{"compound": "bare Al(111)", "system": "ordered monolayer of the thiol C11H24OS (R-SH → RS* + ½ H2, R = 11-hydroxyundecyl), 3.63 molecules per nm², 1 per cell", "method": "optB88-vdW on rev-vdW-DF2 geometries", "remark": "not checked against measurements; noisy by about 0.05 eV", "work function of the bare surface [eV]": 4.23}
{"compound": "clean Ir(111)", "system": "ordered monolayer of the phosphonic acid C6H7O3P (R-PO(OH)2 → RPO3* + H2, R = phenyl), coverage 3.93 molecules nm⁻², 2 per surface cell", "method": "optB88-vdW on rev-vdW-DF2 geometries", "remark": "not checked against measurements; noisy by about 0.05 eV", "work function of the bare surface [eV]": 5.78}